Computed values

| crystal | space group | theory | ΔEf [eV per atom] |
|---|---|---|---|
| NaBrF2 | I-4m2 | DFT (PBE) | -1.7 |
| RaCd2P2 | I4/mmm | r2SCAN+rVV10 | -0.7 |
| NaLiGa2S4 | I-4 | HSEsol | -1.1 |
| lithium orthothiostannate | I-42m | DFT (r2SCAN) | -1.1 |
| Fe2As2O7 | C2 | r2SCAN+U | -1.5 |
| Fe2NiN | C2221 | DFT (r2SCAN) | 0.0 |
| MgCoFe4O8 | R3m | r2SCAN+U | -1.8 |
| KIO | Cmcm | r2SCAN+rVV10 | -1.1 |